crystal & space group & theory & enthalpy of formation [eV atom⁻¹] \\
\hline
Na2TlScI6 & R3, no. 146 & r2SCAN+rVV10 & -1.26 \\